DFT results

* orthorhombic B₄P₂AsSb in Pmm2, No. 25: r²SCAN hole effective mass (harmonic mean over directions) 0.254 m_e